Calculated properties

When orthorhombic SrIrGa2 (space group Pmmn, no. 59) is calculated with r2SCAN, the unscreened plasma frequency is 3.33 eV, the RMS Fermi velocity is 4.32 ×10⁵ m/s, the ρ_0 × λ is 20.9 ×10⁻¹⁶ Ω m², the minimum plasma energy ħω_p is 1.66 eV, the maximum Drude plasma frequency is 4.30 eV and the electrical resistivity times electron mean free path (ρ·λ) for transport along the best axis is 13.1 ×10⁻¹⁶ Ω m².